{"compound": "oxidative addition reaction CuCl + HCl → CuHCl2 in the gas phase", "method": "transition-state theory with Eckart tunneling on PW6B95-D3(BJ)//ωB97X-D3(BJ)", "remark": "the same calculation in ωB97M-V missed its lab check on rates; needs a change of spin, so may be far slower; may be far slower at low pressure; a path in another spin may be far faster", "decadic logarithm of the infinite-pressure rate coefficient in cm³ s⁻¹ molecule⁻¹ for the triplet route at 100 °C": -44.0, "decadic logarithm of the infinite-pressure rate coefficient in cm³ s⁻¹ molecule⁻¹ for the triplet route at 200 °C": -37.0, "decadic logarithm of the infinite-pressure rate coefficient in cm³ s⁻¹ molecule⁻¹ for the triplet route at 300 °C": -32.5, "decadic logarithm of the infinite-pressure rate coefficient in cm³ s⁻¹ molecule⁻¹ for the triplet route at 400 °C": -29.2}
{"compound": "N2O/Cu(111) adsorption system", "method": "detailed balance with unit sticking on optB88-vdW//rev-vdW-DF2", "remark": "the same calculation in rev-vdW-DF2 missed its lab check on binding energies", "lg(k_des/s⁻¹) at T = 200 °C": 12.3, "lg(k_des/s⁻¹) at T = 300 °C": 12.5, "lg(k_des/s⁻¹) at T = 400 °C": 12.6}
{"compound": "gas-phase reaction [ZnHCl]2 → 2 ZnHCl", "method": "ωB97M-V//PBE0-D3(BJ)", "remark": "not checked against measurements", "ΔH_298K of dissociation [kJ mol⁻¹]": 74.4, "Gibbs energy change on reaction at 298 K and 1 bar [kJ mol⁻¹]": 35, "Gibbs energy change on reaction at 500 K and 1 bar [kJ mol⁻¹]": 8, "Gibbs energy change on reaction at 700 K and 1 bar [kJ mol⁻¹]": -19}
{"compound": "interstitial H in amorphous In-Ga-Zn oxide (In:Ga:Zn = 2:1:1)", "system": "171-atom sample no. 7", "method": "HSE06", "remark": "a learned potential made the glass; the activation energy is too high, to judge by measurements", "long-range migration barrier from the lowest-energy site, charge state +1 [eV]": 1.25}
{"compound": "surface reaction Al(CH3CH(CH2)CH3)(CH2CHCH2)(ads) → Al(CH2CHCH2)(ads) + CH3CH(CH2)CH3(ads) on NiAl(110), Al/Ni-terminated", "method": "RPBE//rev-vdW-DF2", "remark": "this method puts whole depositions too far uphill", "reaction energy at infinite separation of the adsorbed species [eV]": 0.49}
{"compound": "the Si vacancy on Si-terminated C40 TaSi2(10-10)", "system": "top atoms shifted to the lowest form found in the cut's own cell", "method": "RPBE + transition-state theory with r2SCAN vibrations", "remark": "the same calculation in r2SCAN missed its lab check on pure metals' adatoms; a lower form of the defect may exist; this form of the face wouldn't be stable in equilibrium", "log10 D of the defect itself, not weighted by its concentration, in cm²/s at 300 °C across [010]": -18.1, "log10 [δ_sD_s (cm³/s)] across [010], 100 °C, stoichiometric compound": -39.3, "log10 [δ_sD_s (cm³/s)] across [010], 300 °C, stoichiometric compound": -28.6, "log10 [δ_sD_s (cm³/s)] across [010], 400 °C, stoichiometric compound": -25.6}
{"compound": "gaseous Mo(OH)", "system": "name: hydroxomolybdenum", "method": "binary-encounter-Bethe (BEB) theory on Hartree-Fock orbitals with an ωB97M-V threshold", "remark": "not checked against measurements; Hartree-Fock's electronic state may differ from DFT's", "electron-impact ionisation rate coefficient for Maxwellian electrons at kT = 2 eV [m³/s]": 6.3e-16, "electron-impact ionisation rate coefficient for Maxwellian electrons at kT = 3 eV [m³/s]": 3.4e-15, "electron-impact ionisation rate coefficient for Maxwellian electrons at kT = 5 eV [m³/s]": 1.6e-14, "electron-impact ionisation rate coefficient for Maxwellian electrons at kT = 10 eV [m³/s]": 6.4e-14}
{"compound": "BuNH2 adsorbed on Co(0001), with a full layer of H in fcc hollows", "system": "adsorbed as the whole molecule, 1.19 per square nanometre", "method": "r2SCAN+rVV10", "surface preparation energy (distortion to the adsorption geometry) [eV]": 0.40, "E(adsorbate in adsorbed geometry) − E(relaxed free adsorbate) [eV]": 0.05, "interaction energy of the deformed adsorbate and surface [eV]": -1.03, "adsorption energy contribution from nonlocal vdW correlation [eV]": -0.43}
{"compound": "amorphous Ga-Zn oxide (Ga:Zn = 5:1)", "system": "Ga atom (neighbours O at 1.84, 1.85, 1.85 and 1.96 Å; nearest metal Ga at 3.04 Å; 4.51 Å from the defect) at an O vacancy (charge +1; the missing O was bonded to 3 Ga; nearest metals Ga at 1.6 Å, Ga at 2.0 Å, Ga at 2.1 Å, Zn at 3.1 Å and Ga at 3.1 Å)", "method": "HSE06 on r2SCAN geometries", "remark": "not checked against measurements; a learned potential made the glass; this method's Ga and In couplings were 30 to 70% too small in two measured radicals; the isotropic part lacks core polarization; this form is never the stable one in HSE06", "a_iso for ⁶⁹Ga [MHz]": 105, "⁶⁹Ga hyperfine tensor eigenvalue closest to zero [MHz]": 102, "⁶⁹Ga hyperfine tensor eigenvalue of second-largest magnitude [MHz]": 103, "⁶⁹Ga hyperfine coupling Azz (largest-magnitude principal value) [MHz]": 111}
{"compound": "reaction of adsorbed acac with adsorbed O to give adsorbed CH3C(O)CHC(CH2)O and OH on Ru(10-11)", "system": "acac: acetylacetonate", "method": "rev-vdW-DF2", "remark": "not checked against measurements", "reaction energy at infinite separation of the adsorbed species [eV]": 0.03}
{"compound": "amorphous HfO2 with 6.7 OH/nm²", "system": "reaction O-H* + Hf(NMe2)4 → O-Hf(NMe2)3* + HNMe2 (Hf(NMe2)4 = tetrakis(dimethylamido)hafnium) at a full inhibitor layer of (diethylamino)trimethylsilane (bound by SiMe3(NEt2) + H* → SiC3H9* + C4H11N; 2.5 per nm²), 1.19 nm² surface unit cell", "method": "r2SCAN+rVV10", "remark": "not checked against measurements; a surface atom is drawn up, over an unknown barrier; one patch of a glass that a learned potential made", "reaction energy before product desorption, relative to the separated reactants [eV]": -0.50, "energy of the separated products relative to the separated reactants [eV]": -0.06}
{"compound": "H2S/a-Si3N4 (4.3 NH2 nm⁻², 4.3 NH nm⁻²)", "system": "adsorbed as the whole molecule, 0.86 per square nanometre", "method": "r2SCAN+rVV10", "remark": "one small patch, and a learned potential made the glass; the surface is metastable, as it has a lower form", "surface preparation energy (distortion to the adsorption geometry) [eV]": 0.04, "E(adsorbate in adsorbed geometry) − E(relaxed free adsorbate) [eV]": 0.03, "interaction energy of the deformed adsorbate and surface [eV]": -0.60, "adsorption energy contribution from nonlocal vdW correlation [eV]": -0.17, "zero-point energy change upon adsorption (ΔZPE) [eV]": 0.05, "highest harmonic ν̃ of the adsorbate [cm^-1]": 2659}
{"compound": "gaseous MoHCl3", "system": "name: trichlorohydridomolybdenum", "method": "ωB97M-V//ωB97X-D3(BJ)", "remark": "the singlet is spin-contaminated, so the true gap is probably about twice this", "electronic energy of the singlet state with respect to the triplet state [eV]": 0.37}
{"compound": "ZrSi", "space_group": "#63", "system": "Zr-on-Si antisite defect (Zr_Si)", "method": "r2SCAN + dilute-defect thermodynamics", "remark": "not checked against measurements", "low-T effective defect formation energy, E_f^eff, for the on-stoichiometry crystal [eV]": 5.26}
{"compound": "antipolar orthorhombic (Pbca) Hf0.5Zr0.5O2 with La on 12.5% of the cation sites, Ge on 6.25% of the cation sites and compensating vacancies on 3.12% of the O sites", "system": "stress-free, one quasi-random Hf13Zr13La4Ge2O62 cell", "method": "PBEsol", "remark": "not checked against measurements", "short lattice constant of the pseudocubic cell [Å]": 5.086, "second-longest pseudocubic lattice parameter [Å]": 5.138, "max(apc, bpc, cpc) [Å]": 5.254}
{"compound": "V_O in a-In-Ga-Zn-O (In:Ga:Zn = 5:1:3)", "system": "structure 4, 168 atoms per cell, EF = EC, μ = ½E(O2)", "method": "r2SCAN", "remark": "a learned potential made the glass; not checked against measurements", "E_f at the most stable site (q = 0) [eV]": 2.83}